Crystal	Symmetry	Method	n for E ∥ (θ = 51° from z, φ = 0° from x)	Refractive index nb (E ∥ b)	Refractive index for light polarized along the c axis
BaAg2SnSe2S2	C2	r2SCAN and r2SCAN+rVV10	2.431	2.607	2.695